First-principles data

Task: estimate the r2SCAN+rVV10 result for a free-standing (111) film of 5 cation layers cut from monoclinic (P21/c) Hf0.5Zr0.5O2 (Hf and Zr in alternate planes, with 3 NH3 taken up on each face per 49 Å² cell) (remark: not checked against measurements; sensitive to the arrangement of H).
Answer: expansion (+) or contraction (−) of the 1–2 cation layer spacing relative to bulk (numbering starts at the face with the higher vacuum level) 0.2 %, expansion (+) or contraction (−) of the 2–3 cation layer spacing relative to bulk (numbering starts at the face with the higher vacuum level) 0.2 %, expansion (+) or contraction (−) of the 3–4 cation layer spacing relative to bulk (numbering starts at the face with the higher vacuum level) 0.2 % and expansion (+) or contraction (−) of the 4–5 cation layer spacing relative to bulk (numbering starts at the face with the higher vacuum level) 0.0 %

Q: What does r2SCAN+rVV10 give for an unsupported 3-cation-layer slab model of the brookite TiO₂ (100) surface (indexing cell: 9.2 × 5.4 × 5.1 Å, adsorbates: none) (remark: this method missed its lab check)?
A: The expansion (+) or contraction (−) of the 1–2 cation layer spacing relative to bulk (numbering starts at the face with the higher vacuum level) is -0.8 % and the expansion (+) or contraction (−) of the 2–3 cation layer spacing relative to bulk (numbering starts at the face with the higher vacuum level) is -4.9 %.

Task: estimate the r2SCAN+rVV10 result for a free-standing (011) film of 5 cation layers cut from non-polar orthorhombic (Pbcn) ZrO2 (indexed on a 5.0 × 5.6 × 5.2 Å cell, bare) (remark: this method missed its lab check; the Pbcn crystal isn't quite a minimum; it may have no barrier to the lower form; only metastable).
Answer: expansion (+) or contraction (−) of the 1–2 cation layer spacing relative to bulk (numbering starts at the outermost layer, both faces averaged) -7.0 % and expansion (+) or contraction (−) of the 2–3 cation layer spacing relative to bulk (numbering starts at the outermost layer, both faces averaged) 1.8 %

Task: estimate the r2SCAN+rVV10 result for a freestanding HfO₂ membrane with (010) faces and 4 cation layers, derived from the polar oIII polymorph (Pca2_1) (polar axis along c, 2 O per surface replaced by 2 F each, per 26 Å² cell) (remark: not checked against measurements; it may have no barrier to the lower form; only metastable).
Answer: expansion (+) or contraction (−) of the 1–2 cation layer spacing relative to bulk (numbering starts at the face with the higher vacuum level) -0.9 %, expansion (+) or contraction (−) of the 2–3 cation layer spacing relative to bulk (numbering starts at the face with the higher vacuum level) -1.0 % and expansion (+) or contraction (−) of the 3–4 cation layer spacing relative to bulk (numbering starts at the face with the higher vacuum level) 8.9 %

Q: What does r2SCAN+rVV10 give for a free-standing (110)-cut membrane of rutile-structured GeO₂ (P42/mnm) comprising 4 cationic layers (clean surface) (remark: this method missed its lab check)?
A: The expansion (+) or contraction (−) of the 1–2 cation layer spacing relative to bulk (numbering starts at the outermost layer, both faces averaged) is 0.8 % and the expansion (+) or contraction (−) of the 2–3 cation layer spacing relative to bulk (numbering starts at the outermost layer, both faces averaged) is 0.7 %.

Task: estimate the r2SCAN+rVV10 result for a free-standing β-Ga₂O₃ (010) slab (C2/m phase) with 10 cation layers (indexed in a 12.2 × 3.0 × 5.8 Å basis, double-sided NH₃ adsorption, 2 per side per 69 Å² cell) (remark: not checked against measurements).
Answer: expansion (+) or contraction (−) of the 1–2 cation layer spacing relative to bulk (numbering starts at the outermost layer, both faces averaged) -12.6 %, expansion (+) or contraction (−) of the 2–3 cation layer spacing relative to bulk (numbering starts at the outermost layer, both faces averaged) 8.1 %, expansion (+) or contraction (−) of the 3–4 cation layer spacing relative to bulk (numbering starts at the outermost layer, both faces averaged) -3.2 %, expansion (+) or contraction (−) of the 4–5 cation layer spacing relative to bulk (numbering starts at the outermost layer, both faces averaged) 2.2 % and expansion (+) or contraction (−) of the 5–6 cation layer spacing relative to bulk (numbering starts at the outermost layer, both faces averaged) -1.7 %

Task: estimate the r2SCAN+rVV10 result for a (101̄0) slab in vacuum with 6 cation layers cleaved from bulk wurtzite GaN (space group P6_3mc) (pristine surfaces, 2D lattice optimized, areas of the initial as-cut cell) (remark: this method missed its lab check).
Answer: expansion (+) or contraction (−) of the 1–2 cation layer spacing relative to bulk (numbering starts at the outermost layer, both faces averaged) -3.1 %, expansion (+) or contraction (−) of the 2–3 cation layer spacing relative to bulk (numbering starts at the outermost layer, both faces averaged) -0.9 % and expansion (+) or contraction (−) of the 3–4 cation layer spacing relative to bulk (numbering starts at the outermost layer, both faces averaged) -0.6 %

Task: estimate the r2SCAN+rVV10 result for a (112̄0) slab in vacuum with 10 cation layers cleaved from bulk wurtzite ZnO (space group P6_3mc) (29 Å² surface cell, 1 O swapped for NH on each of the top and bottom faces) (remark: not checked against measurements).
Answer: expansion (+) or contraction (−) of the 1–2 cation layer spacing relative to bulk (numbering starts at the outermost layer, both faces averaged) -17.1 %, expansion (+) or contraction (−) of the 2–3 cation layer spacing relative to bulk (numbering starts at the outermost layer, both faces averaged) 5.4 %, expansion (+) or contraction (−) of the 3–4 cation layer spacing relative to bulk (numbering starts at the outermost layer, both faces averaged) -2.6 %, expansion (+) or contraction (−) of the 4–5 cation layer spacing relative to bulk (numbering starts at the outermost layer, both faces averaged) 1.4 % and expansion (+) or contraction (−) of the 5–6 cation layer spacing relative to bulk (numbering starts at the outermost layer, both faces averaged) -1.2 %